Simulation summary

compound	symmetry	system	theory	remark	result
zirconium disilicide (ZrSi2)	Cmcm	P at a vacancy trap on the Zr sublattice, P next to 2 Si and 5 Zr, one Si atom moved from its own site to a site of Zr, including the vacancy's formation, P taken from P2 gas, removed Zr referred to the pure element	RPBE on rescaled r2SCAN geometries	not checked against measurements	E_sol (no ZPE) 3.19 eV; solution energy E_sol with r²SCAN ZPE 3.22 eV
ScAl	Pm-3m	La at the Al position (LaAl), rich limits set by the pure elements or spontaneous vacancies, ignoring other compounds	RPBE on r2SCAN geometries	not checked against measurements; may not be converged with the cell's size	defect formation energy of dissolved La, Sc-rich chemical potentials, bulk La reference 1.71 eV; defect formation energy of dissolved La, Al-rich chemical potentials, bulk La reference 2.57 eV
niobium(III) nitride (NbN)	P-6m2	Os at the Nb position (OsNb), rich limits set by the pure elements or spontaneous vacancies, ignoring other compounds	PBEsol on r2SCAN geometries	not checked against measurements	defect formation energy of dissolved Os, Nb-rich chemical potentials, bulk Os reference 4.52 eV; defect formation energy of dissolved Os, N-rich chemical potentials, bulk Os reference 1.86 eV
MoP	P-6m2	Ca on Mo's site	RPBE on r2SCAN geometries	not checked against measurements	solution energy of Ca relative to bulk Ca and bulk Mo 1.69 eV